Simulation summary

When Na<sub>4</sub>P<sub>3</sub> (Cmcm) is calculated with DFT (r2SCAN), the real part of the dielectric constant at a wavelength of 633 nm is 4.2 and the ε<sub>2</sub> at 633 nm is 2.4.
When AgBiAuSe<sub>3</sub> (P2<sub>1</sub>/m) is calculated with r2SCAN+rVV10, the real part of the dielectric constant at a wavelength of 633 nm is 12 and the ε<sub>2</sub> at 633 nm is 8.8.
We ran DFT (r2SCAN) on Sr<sub>3</sub>Zn<sub>2</sub>Si<sub>2</sub> (C2/m) and found that its real part of the dielectric constant at a wavelength of 633 nm is 3.9 and its ε<sub>2</sub> at 633 nm is 14.
We ran DFT (r2SCAN) on Ba2In3Ga5 (P-4m2) and found that its real part of the dielectric constant at a wavelength of 633 nm is -1.6 and its ε<sub>2</sub> at 633 nm is 24.
When Mg<sub>2</sub>TaPd<sub>8</sub> (C2/m) is calculated with DFT (r2SCAN), the real part of the dielectric constant at a wavelength of 633 nm is 0.93 and the ε<sub>2</sub> at 633 nm is 28.
When Sc<sub>2</sub>CuIn (Fm-3m) is calculated with DFT (r2SCAN), the real part of the dielectric constant at a wavelength of 633 nm is 1.6 and the ε<sub>2</sub> at 633 nm is 16.
We ran DFT (r2SCAN) on Ca<sub>3</sub>NiCu<sub>8</sub> (R-3m) and found that its real part of the dielectric constant at a wavelength of 633 nm is -8.7 and its ε<sub>2</sub> at 633 nm is 11.
When ScRhAu (P63/mmc) is calculated with DFT (r2SCAN), the real part of the dielectric constant at a wavelength of 633 nm is 2.8 and the ε<sub>2</sub> at 633 nm is 29.